{"compound": "barium carbonate", "space_group": "R3m", "system": "(0001) biaxial strain, ε = -0.5%", "method": "WC", "strain energy Es [meV per atom]": 0.234, "mean in-plane stress (negative in compression) [GPa]": -0.517}